Calculated properties

crystal, space group, functional, result
orthorhombic CsNbB2O6, "Pmn2_1, #31", "at 0 K, r²SCAN", largest linear electro-optic coefficient at constant strain 2.24 pm/V; maximum clamped electro-optic figure of merit n³r 13.8 pm/V; maximum clamped EO figure of merit n³r/ε_r (ε_r in the field direction) 1.30 pm/V
KBrO3, R3m, "at 0 K, r²SCAN", largest linear electro-optic coefficient at constant strain 4.02 pm/V; maximum clamped electro-optic figure of merit n³r 16.1 pm/V; maximum clamped EO figure of merit n³r/ε_r (ε_r in the field direction) 2.85 pm/V
NaNbO2F2, Pc, "at 0 K, r²SCAN+rVV10", largest linear electro-optic coefficient at constant strain 58.09 pm/V; largest n³r at constant strain 426.2 pm/V; n³r^S/ε in the optimum orientation (ε ∥ applied field) 17.89 pm/V
monoclinic Ga2Te3, "Cc, #9", "at 0 K, r²SCAN", largest linear electro-optic coefficient at constant strain 14.62 pm/V; largest n³r at constant strain 474.8 pm/V; n³r^S/ε in the optimum orientation (ε ∥ applied field) 32.25 pm/V
monoclinic Ba2CaTaO5(OH), "Cm, #8", "at 0 K, r²SCAN", largest linear electro-optic coefficient at constant strain 8.96 pm/V; maximum clamped electro-optic figure of merit n³r 67.5 pm/V; maximum clamped EO figure of merit n³r/ε_r (ε_r in the field direction) 2.30 pm/V
tetragonal Li3InP2, "I-42d, #122", "at 0 K, r²SCAN", largest linear electro-optic coefficient at constant strain 5.03 pm/V; largest n³r at constant strain 103.4 pm/V; n³r^S/ε in the optimum orientation (ε ∥ applied field) 7.85 pm/V
tetragonal KLiAl2Te4, "I-4, #82", "at 0 K, r²SCAN", largest linear electro-optic coefficient at constant strain 1.95 pm/V; maximum clamped electro-optic figure of merit n³r 24.2 pm/V; maximum clamped EO figure of merit n³r/ε_r (ε_r in the field direction) 2.55 pm/V
rhombohedral LaYS3, "R3c, #161", "at 0 K, r²SCAN", largest linear electro-optic coefficient at constant strain 1.65 pm/V; maximum clamped electro-optic figure of merit n³r 22.2 pm/V; maximum clamped EO figure of merit n³r/ε_r (ε_r in the field direction) 1.44 pm/V
MgSiTe5, I-4, "at 0 K, r²SCAN+rVV10", largest linear electro-optic coefficient at constant strain 2.12 pm/V; largest n³r at constant strain 74.7 pm/V; n³r^S/ε in the optimum orientation (ε ∥ applied field) 5.57 pm/V
rhombohedral Sr3As2O3Te3, "R3m, #160", "at 0 K, r²SCAN+rVV10", largest linear electro-optic coefficient at constant strain 11.91 pm/V; largest n³r at constant strain 169.4 pm/V; n³r^S/ε in the optimum orientation (ε ∥ applied field) 14.95 pm/V
orthorhombic Cs3GeI3Br2, "Amm2, #38", "at 0 K, r²SCAN+rVV10", largest linear electro-optic coefficient at constant strain 54.23 pm/V; maximum clamped electro-optic figure of merit n³r 418.2 pm/V; maximum clamped EO figure of merit n³r/ε_r (ε_r in the field direction) 40.87 pm/V
RaBaN2H2, P4mm, "at 0 K, PBEsol", largest linear electro-optic coefficient at constant strain 14.70 pm/V; largest n³r at constant strain 169.4 pm/V; maximum clamped EO figure of merit n³r/ε_r (ε_r in the field direction) 8.00 pm/V